Computed values

Mg3Y3Ir2Zn in P31m, neutral Y vacancy, 27-atom cell
functional: r2SCAN
average DOS within approximately ±0.4 eV of the Fermi level: 0.592 states/eV per atom

MgIrP in P-62m
functional: AM05
average DOS within approximately ±0.4 eV of the Fermi level: 0.260 states/eV per atom